At the HSE06 + spin-orbit coupling level, mobile holes (h⁺) in ordered Sn0.5Ge0.5O2 in No. 109 shows a Seebeck coefficient at 900 K (doping 1e+18 per cm³) of 697 μV/K, a Seebeck coefficient at 900 K (doping 1e+19 per cm³) of 499 μV/K, a Seebeck coefficient at 900 K (doping 1e+20 per cm³) of 305 μV/K and a Seebeck coefficient at 900 K (doping 1e+21 per cm³) of 136 μV/K.